Simulation summary

We ran rev-vdW-DF2//r2SCAN+rVV10 on the removal of one surface atom as Al(g) on initially bare Al(110), after adsorbing 26.7 O per nm² (0.90 nm² cell) (remark: not checked against measurements; a rebuilt layer, which a real surface needn't reach; an upper bound) and found that its removal energy at the easiest site found, with any ligands taken from the surface is 5.38 eV.
We ran r2SCAN-D4//ωB97X-D3(BJ) on the reaction P2H4(g) + e⁻ → PH2PH⁺(g) + H⁻(g) + e⁻ (parent molecule: diphosphane) (remark: not checked against measurements) and found that its thermodynamic threshold (T = 0 K) is 10.52 eV.
When substitutional Al on Sc sites at the Al3Sc(111)/O-terminated α-quartz SiO2(0001) coincidence interface (most stable site, one antisite atom per 0.87 nm², matched at 3:4 surface cells, rotated by 30°, SiO2 strained by 1.7% and 1.7%) is calculated with r²SCAN (remark: an idealized interface, with no sites tried inside the SiO2; the partner has distorted; a lower structure may exist), the d_min(Al-O) at the antisite atom is 1.92 Å, the nearest-neighbor Al-Al separation around the Al antisite is 2.61 Å and the volume of the Voronoi polyhedron around the Al antisite atom is 19.1 Å³.
When Y on the Hf sublattice paired with a missing O atom at the 180° ferroelectric domain wall on (010) in polar orthorhombic (Pca2₁) HfO2 (same tetragonal distortion in both domains, no polar-layer offset, q = +1, complex at nonpolar parent coordinates (0, 0, 0) and (0.25, -0.25, 0.25), 3-coordinate O site, 53 Å² of DW per complex, DW motion without O leaving its cation tetrahedron) is calculated with LDA on r2SCAN+rVV10 geometries (remark: not checked against measurements), the domain-wall motion barrier without the defect, for the same wall area is 0.191 eV.
We ran GGA-PBEsol on the CsCl-type RuAl(110) / 11 atomic planes of Ta-terminated rock-salt TaN(111) / CsCl-type RuAl(110) junction (listed from the bottom up, matched at 8:12:8 surface cells, strained by up to 3%, each crystal's close-packed rows turned from the last one's by 7° then 7°) (remark: the same calculation in r2SCAN missed its lab check; an idealized interface; a layer is distorted or partly rebuilt) and found that its adhesion work between TaN and the top RuAl is 5.30 J m-2.
We ran r2SCAN+SOC + Boltzmann transport on α′-Ag3In (remark: the same calculation in r2SCAN missed its lab check) and found that its EMFP at 295 K (ρλ product / phonon-limited resistivity) is 15.9 nm and its electronic mean free path at 295 K, weighted by contribution to the current is 16.8 nm.
We ran scalar-relativistic MP2 on the Be–Ca pair (neutral atoms, isolated) (lowest-energy spin-unrestricted solution found) (remark: unlike r2SCAN's) and found that its number of spin-up minus spin-down electrons with the atoms 0.125 Å apart is 2, its number of spin-up minus spin-down electrons with the atoms 0.3 Å apart is 0.00 and its number of spin-up minus spin-down electrons with the atoms 2.4 Å apart is 0.00.
When the gas-phase dissociative ionization e⁻ + GaMe2(NMe3) → GaMe2 + NMe3⁺ + 2 e⁻ is calculated with B2GP-PLYP-D3(BJ)//ωB97X-D3(BJ) (remark: not checked against measurements), the thermodynamic threshold (T = 0 K) is 8.50 eV.
We ran HSE06 on r2SCAN geometries on an O atom (bonded to 2 In, 1 Ga and 1 Zn; 3.57 Å from the defect) at an O vacancy (charge 0; the missing O was bonded to 1 In, 1 Ga and 1 Zn; nearest metals Zn at 1.7 Å, Ga at 1.7 Å, In at 2.5 Å, Ga at 2.6 Å and In at 2.9 Å) in amorphous InGaZnO4 (a-InGaZnO4) (remark: such values missed their lab check; a learned potential made the glass; includes a lasting rearrangement of the glass) and found that its ¹⁷O quadrupole coupling constant (C_Q) is 1.53 MHz.
We ran r2SCAN+rVV10 on one NH3 molecule in hydrogenated a-Si containing 10 atomic percent hydrogen (represented by H12Si108) (at the transition state in the bottleneck of one cell, centered 1.72 Å from the nearest atom of the unperturbed glass, shortest contact H···H 1.70 Å) (remark: a learned potential made the glass; for the intact gas, which may also react with the glass; what the saddle joins is unconfirmed; a lower path may be missing; the top is approximate, as no saddle converged) and found that its ω_harm of the guest (highest mode, fixed host) is 3550 cm-1, its 2nd largest harmonic wavenumber of the guest species with the host immobilized is 3510 cm-1, its rigid-host harmonic frequency ω of guest mode 3 (in descending order of frequency) is 3410 cm-1, its 4th highest harmonic frequency from the guest-only partial Hessian is 1650 cm-1, its 5th highest harmonic frequency from the guest-only partial Hessian is 1580 cm-1 and its 6th highest harmonic frequency from the guest-only partial Hessian is 1100 cm-1.
When ZrO2 (polar orthorhombic Pca2₁) doped with Tb on 6.25% of the cation sublattice and charge-balanced by vacancies on 1.56% of O sites (zero stress, single Zr30Tb2O63 SQS, single domain, axis 1 ∥ long axis, axis 3 ∥ P (fluorite reference)) is calculated with r²SCAN (remark: not checked against measurements), the stiffness matrix element C11 is 340 GPa, the stiffness matrix element C22 is 377 GPa, the stiffness matrix element C33 is 382 GPa, the stiffness matrix element C23 is 131 GPa, the stiffness matrix element C13 is 109 GPa and the stiffness matrix element C12 is 138 GPa.
When substitutional manganese in Si (energetically preferred configuration in each charge state) is calculated with HSE06 (remark: a charge isn't stable at this strain), the E_f(ε) − E_f(0) for charge state q = -2 with EF at the VBM, biaxial strain ε = -2% in the (001) plane, most favorable orientation is -112 meV and the E_f(ε) − E_f(0) for charge state q = -2 with EF at the VBM, biaxial strain ε = +2% in the (001) plane, most favorable orientation is -469 meV.
We ran r²SCAN on a Ga atom (bonded to 5 O; to 6 O without the defect; 4.00 Å from the defect) at an O vacancy holding one H (charge -1; as H on metal; the missing O was bonded to 4 In; nearest metals In at 1.9 Å, In at 2.4 Å, In at 2.7 Å, In at 2.9 Å and In at 3.5 Å) in amorphous indium gallium zinc oxide with an atomic ratio of In:Ga:Zn = 2:1:1 (remark: such values missed their lab check; a learned potential made the glass; it may ionize in a larger cell; metals trap two of the electrons, and in HSE06 such forms are almost never as stable as charge +1; the sign means little, as η is near 1) and found that its ⁷¹Ga NMR quadrupolar coupling parameter C_Q is -7.2 MHz and its EFG asymmetry parameter η is 0.91.
We ran transition-state theory on rev-vdW-DF2//r2SCAN+rVV10 on dicarbonyl(methylcyclopentadienyl)(nitrosyl)molybdenum adsorbed on a full inhibitor layer of acetic acid (bound by AcOH + OH* → C2H3O2* + H2O; 5.4 per nm²) on amorphous Al2O3 with 7.2 OH per nm² (1.11 nm² cell, gas at 10 Pa) (remark: not checked against measurements; one patch of a glass that a learned potential made; the reference layer relaxed to a lower form; the slab has a lower form; with estimated vibrations) and found that its log10 θ_mol,eq (fractional, non-reactive) at 250 °C is -9.8.
We ran r2SCAN+rVV10 on substitutional defect P_S in an unsupported 1T-ZrS2 sheet one monolayer thick (remark: a further charge may be stable) and found that its favoured charge state q for EF in the middle of the gap is -1 e.
When a Cl atom (in Cl2HHfSe; bonded to Hf; one of 2 alike) of the adsorbed product of the step O-HfCl3* + H2Se → O-HfCl2(SeH)* + HCl (earlier: HfCl4 binds at O-H and loses Cl as HCl) on α-cristobalite SiO2(101) with 4.9 single silanols per nm² (coverage 0.61 per nm²) is calculated with PBEsol ΔSCF on r2SCAN+rVV10 geometries (remark: its lab check passed, but had no case like this; the product may have lower forms), the Cl 2p3/2 XPS binding energy referred to the vacuum level of the surface before adsorption and calibrated to a single measured peak is 204.66 eV.
We ran LDA on Hf0.5Zr0.5O2 (polar orthorhombic Pca2₁) doped with Al on 6.25% of the cation sublattice and charge-balanced by vacancies on 1.56% of O sites ((111) film with εxx = εyy = -1% in the film plane, one Hf15Zr15Al2O63 SQS supercell, homogeneous reversal via space group Pbcm, O atoms traversing the cation planes) (remark: the same calculation in r2SCAN+rVV10 missed its lab check; real films switch at far lower fields) and found that its intrinsic coercive field from max. dE/dP along the path, forward switching is 18.2 MV/cm and its backward intrinsic coercive field (maximum-slope estimate from the switching path) is 15.8 MV/cm.
We ran G₀W₀@r2SCAN + r2SCAN relaxation energies on a vanadium atom occupying a calcium lattice site in CaF2 in Fm-3m, #225 (remark: less sure for a partly filled d or f shell; an unsure finite-size correction; the carriers may be the host's own; a charge may not be stable; the host's gap may be too narrow; not converged with the cell's size; not checked against measurements) and found that its trap level Et − Ev (2+/3+) is 2.26 eV.
We ran RPBE//rev-vdW-DF2 on CH3C(CH3)CH3 adsorbed on Mo/N-terminated β-Mo2N(001) (remark: the same calculation in rev-vdW-DF2 missed its lab check) and found that its ΔE_form (ref. CH4(g) and H2(g)) is 3.39 eV.
When Ti in P63/mmc, #194 (tensile loading in the [0001] direction, uniaxial stress state) is calculated with GGA-PBEsol (remark: not checked against measurements; in r2SCAN the structure is unstable, or nearly so, even before it's strained; another distortion may set in much earlier; sensitive to the electronic smearing; earlier instabilities weren't tested), the engineering tensile strain at peak stress is 45 %.
We ran LAK on r2SCAN geometries on an O atom (bonded to 1 Ga and 2 Zn; 3.01 Å from the defect) at an O vacancy holding one H (charge -1; as H on metal; the missing O was bonded to 2 In and 1 Ga; nearest metals Ga at 1.8 Å, In at 1.8 Å, In at 2.0 Å, Ga at 3.2 Å and Ga at 3.2 Å) in amorphous indium gallium zinc oxide with an atomic ratio of In:Ga:Zn = 1:3:2 (remark: such values missed their lab check; a learned potential made the glass; it may ionize in a larger cell; metals trap two of the electrons, and in HSE06 such forms are almost never as stable as charge +1) and found that its ¹⁷O quadrupole coupling constant (C_Q) is 4.18 MHz.
We ran r2SCAN+rVV10 on the reaction H(g) + Cl* → HCl(g) (abstraction by a radical) at a surface Si atom at a step's edge on stepped 4H-SiC(000-1) surface with bilayer steps, H-terminated except at the reaction site (H bonded to a neighbouring Si, A = 2.62 nm² per cell) and found that its zero-point energy correction to the activation energy from the adsorbed state is 0.03 eV, its zero-point energy correction to the transition-state energy relative to the separated reactants is 0.05 eV, its ZPE shift of the initial-state adsorption energy (before reaction) is 0.03 eV and its difference in zero-point energy between the separated products and the separated reactants (products minus reactants) is 0.13 eV.
When the reaction of adsorbed hfac with adsorbed CH3CH2OH to give adsorbed Hhfac and adsorbed CH3CH2O on Rh(111) (Hhfac: hexafluoroacetylacetone (enol), hfac: hexafluoroacetylacetonate) is calculated with RPBE//rev-vdW-DF2 (remark: a lower minimum lies just before the saddle), the activation energy relative to the separately adsorbed reactants is 0.28 eV.
When an O atom (bonded to 2 In and 1 Ga; to 3 In and 1 Ga without the defect; 3.07 Å from the defect) at an O vacancy holding one H (charge -1; as H on metal; the missing O was bonded to 2 In and 1 Ga; nearest metals In at 2.0 Å, In at 2.0 Å, In at 3.4 Å, In at 3.4 Å and In at 3.5 Å) in non-crystalline In-Ga oxide of metal composition In:Ga = 3:1 is calculated with HSE06 on r2SCAN geometries (remark: such values missed their lab check; a learned potential made the glass; metals trap two of the electrons, and in HSE06 such forms are almost never as stable as charge +1), the ¹⁷O quadrupole coupling constant (C_Q) is 4.43 MHz.